Simulation summary

- gas-phase reaction Sc(Me-amd)3 → Sc(Me-amd)2(CH3) + CH3NCNCH3, Me-amd: N,N'-dimethylacetamidinate: transition-state theory on ωB97M-V//PBE0-D3(BJ) with Lindemann falloff (remark: this method missed its lab check on main-group rates; the saddle lies below the separated products; a bond opens before this saddle, over an unknown barrier) log10 of an upper bound on the rate constant in s⁻¹ (300 °C, in 100 Pa of N2) -8.6